Crystal; Symmetry; System; Method; Theoretical energy band gap [eV]
rhombohedral RuIr₄; R3̄m, rhombohedral; -; hybrid DFT (HSE06); 0.00
MgLa2RhO6; P21/c; (010) surface, 5.6 Å film; DFT (r2SCAN); 0.37